First-principles data

With DFT-r2SCAN, we obtain for an O atom (bonded to 2 In and 1 Zn; 3.27 Å from the defect) at interstitial H (charge +1; as a hydroxyl; nearest metals Ga at 2.4 Å, In at 2.7 Å, Zn at 2.9 Å, In at 2.9 Å and Zn at 3.2 Å) in low-density a-InGaZnO4 (ρ = 4.75 g/cm³) (remark: such values missed their lab check; a learned potential made the glass; the sign means little, as η is near 1) a C_Q (e²qQ/h) of ¹⁷O of -5.06 MHz and an electric-field-gradient (EFG) asymmetry η of 0.95. Calculations on an O atom (bonded to 2 In and 2 Zn; 3.45 Å from the defect) at interstitial H (charge -1; as H on metal; nearest metals Zn at 1.7 Å, In at 1.8 Å, Zn at 2.6 Å, Zn at 3.1 Å and Ga at 3.2 Å) in a-InGaZnO (In:Ga:Zn = 5:1:3) with HSE06 on r2SCAN geometries (remark: such values missed their lab check; a learned potential made the glass; usually not the lowest form at this charge) yield a C_Q (e²qQ/h) of ¹⁷O of 3.33 MHz. With HSE06 on r2SCAN geometries, we obtain for an O atom (bonded to 3 In and 1 Zn; 3.09 Å from the defect) at interstitial H (charge -1; as H on metal; nearest metals Zn at 1.6 Å, Zn at 1.7 Å, Ga at 3.1 Å, In at 3.3 Å and In at 3.3 Å) in a-InGaZnO (In:Ga:Zn = 3:1:2) (remark: such values missed their lab check; a learned potential made the glass; usually not the lowest form at this charge) a C_Q (e²qQ/h) of ¹⁷O of -1.58 MHz. With DFT-r2SCAN, we obtain for an O atom (bonded to 2 In and 1 Ga; 2.89 Å from the defect) at interstitial H (charge +1; as a hydroxyl; nearest metals Zn at 2.4 Å, In at 2.5 Å, Zn at 2.5 Å, In at 2.6 Å and In at 2.6 Å) in a-InGaZnO (In:Ga:Zn = 4:2:3) (remark: such values missed their lab check; a learned potential made the glass) a C_Q (e²qQ/h) of ¹⁷O of 5.01 MHz and an electric-field-gradient (EFG) asymmetry η of 0.13. With DFT-r2SCAN, we obtain for an O atom (bonded to 3 In; 3.03 Å from the defect) at an O vacancy holding two H (charge +2; as one H on metal and a hydroxyl; the missing O was bonded to 4 In; nearest metals In at 2.1 Å, In at 2.2 Å, In at 2.3 Å, In at 2.7 Å and In at 3.6 Å) in a-InGaZnO (In:Ga:Zn = 4:1:1) (remark: such values missed their lab check; a learned potential made the glass; includes a lasting rearrangement of the glass) a C_Q (e²qQ/h) of ¹⁷O of 4.98 MHz and an electric-field-gradient (EFG) asymmetry η of 0.32. Calculations on an O atom (bonded to 4 In at 2.10 to 2.26 Å) in amorphous In-Ga oxide (In:Ga = 3:1) (defect-free, quenched sample 3) with r2SCAN with semicore states (remark: such values missed their lab check; a learned potential made the glass) yield a C_Q (e²qQ/h) of ¹⁷O of -1.57 MHz. With LAK on r2SCAN geometries, we obtain for an O atom (bonded to 1 In, 1 Ga and 1 Zn; to 2 In, 1 Ga and 1 Zn without the defect; 2.73 Å from the defect) at an O vacancy holding one H (charge +1; as H on metal; the missing O was bonded to 2 In and 1 Ga; nearest metals In at 2.1 Å, In at 2.4 Å, Zn at 2.6 Å, Ga at 2.7 Å and Zn at 3.1 Å) in a-InGaZnO (In:Ga:Zn = 2:1:1) (remark: such values missed their lab check; a learned potential made the glass) a C_Q (e²qQ/h) of ¹⁷O of -3.77 MHz.